Computed values

## gaseous WH4, name: tungsten tetrahydride
PBE0-D3(BJ)//ωB97X-D3(BJ) results
remark: not checked against measurements
vertical ionization energy: 8.95 eV
adiabatic ionization energy: 8.94 eV
vertical electron affinity: 0.58 eV
adiabatic electron affinity: 0.96 eV
anion vertical detachment energy: 1.38 eV

## gaseous BH(OMe)2, name: dimethoxyborane
PBE0-D3(BJ)//ωB97X-D3(BJ) results
remark: not checked against measurements
vertical ionization energy: 10.39 eV
adiabatic ionization energy: 10.07 eV